Q: What does DFT (r2SCAN) give for monoclinic ZnSbBO5 in #15?
A: The mean atoms-in-molecules (AIM) charge on Zn is 1.40 e, the mean atoms-in-molecules (AIM) charge on Sb is 3.16 e, the mean atoms-in-molecules (AIM) charge on B is 2.44 e and the mean atoms-in-molecules (AIM) charge on O is -1.40 e.

Q: What does DFT (r2SCAN) give for tetragonal Pd6BiSe2 in #107?
A: The mean atoms-in-molecules (AIM) charge on Pd is -0.06 e, the mean atoms-in-molecules (AIM) charge on Bi is 0.65 e and the mean atoms-in-molecules (AIM) charge on Se is -0.16 e.

Task: estimate the DFT (r2SCAN) result for Cu8Ge in I4/mmm.
Answer: mean atoms-in-molecules (AIM) charge on Cu 0.01 e and mean atoms-in-molecules (AIM) charge on Ge -0.06 e

Q: What does r2SCAN+rVV10 give for C14H12ClNO3 in P-1?
A: The mean atoms-in-molecules (AIM) charge on C is 0.27 e, the mean atoms-in-molecules (AIM) charge on H is 0.12 e, the mean atoms-in-molecules (AIM) charge on O is -1.20 e, the mean atoms-in-molecules (AIM) charge on N is -1.36 e and the mean atoms-in-molecules (AIM) charge on Cl is -0.25 e.

Q: What does DFT (r2SCAN) give for orthorhombic BaMg4Zn in #51?
A: The mean atoms-in-molecules (AIM) charge on Ba is 1.04 e, the mean atoms-in-molecules (AIM) charge on Mg is 0.62 e and the mean atoms-in-molecules (AIM) charge on Zn is -3.53 e.

Q: What does DFT (r2SCAN) give for trigonal NbWMn4 in #164?
A: The mean atoms-in-molecules (AIM) charge on Nb is 0.74 e, the mean atoms-in-molecules (AIM) charge on W is -0.13 e and the mean atoms-in-molecules (AIM) charge on Mn is -0.15 e.

Q: What does DFT (r2SCAN) give for orthorhombic Sc2Pd8Si in #71?
A: The mean atoms-in-molecules (AIM) charge on Sc is 1.65 e, the mean atoms-in-molecules (AIM) charge on Pd is -0.55 e and the mean atoms-in-molecules (AIM) charge on Si is 1.11 e.

Task: estimate the r2SCAN+U result for Cu2RhTeO6 in P-1.
Answer: mean atoms-in-molecules (AIM) charge on Cu 0.98 e, mean atoms-in-molecules (AIM) charge on Rh 1.41 e, mean atoms-in-molecules (AIM) charge on Te 3.20 e and mean atoms-in-molecules (AIM) charge on O -1.10 e

Q: What does r2SCAN+rVV10 give for rhombohedral Ag12SnTe7 in #148?
A: The mean atoms-in-molecules (AIM) charge on Ag is 0.14 e, the mean atoms-in-molecules (AIM) charge on Sn is 0.73 e and the mean atoms-in-molecules (AIM) charge on Te is -0.35 e.

Task: estimate the DFT (r2SCAN) result for TiGa3 in Pm-3m.
Answer: mean atoms-in-molecules (AIM) charge on Ti 1.18 e and mean atoms-in-molecules (AIM) charge on Ga -0.39 e

Q: What does DFT (r2SCAN) give for hexagonal Ti6RhTe2 in #189?
A: The mean atoms-in-molecules (AIM) charge on Ti is 1.02 e, the mean atoms-in-molecules (AIM) charge on Rh is -2.54 e and the mean atoms-in-molecules (AIM) charge on Te is -1.78 e.

Task: estimate the DFT (r2SCAN) result for monoclinic CoNi2 in #12.
Answer: mean atoms-in-molecules (AIM) charge on Co 0.12 e and mean atoms-in-molecules (AIM) charge on Ni -0.06 e

Task: estimate the r2SCAN+rVV10 result for monoclinic C4H12CuN2O6 in #15.
Answer: mean atoms-in-molecules (AIM) charge on N -1.18 e, mean atoms-in-molecules (AIM) charge on H 0.35 e, mean atoms-in-molecules (AIM) charge on Cu 1.18 e, mean atoms-in-molecules (AIM) charge on C 1.11 e and mean atoms-in-molecules (AIM) charge on O -1.24 e

Q: What does DFT (r2SCAN) give for TiTa5C3 in C2/m?
A: The mean atoms-in-molecules (AIM) charge on Ti is 1.43 e, the mean atoms-in-molecules (AIM) charge on Ta is 1.02 e and the mean atoms-in-molecules (AIM) charge on C is -2.18 e.

Q: What does r2SCAN+rVV10 give for YbAtF in P4/nmm?
A: The mean atoms-in-molecules (AIM) charge on Yb is 1.58 e, the mean atoms-in-molecules (AIM) charge on At is -0.72 e and the mean atoms-in-molecules (AIM) charge on F is -0.87 e.

Q: What does r2SCAN+U give for triclinic Mn6O5F7 in #1?
A: The mean atoms-in-molecules (AIM) charge on Mn is 1.87 e, the mean atoms-in-molecules (AIM) charge on O is -1.14 e and the mean atoms-in-molecules (AIM) charge on F is -0.79 e.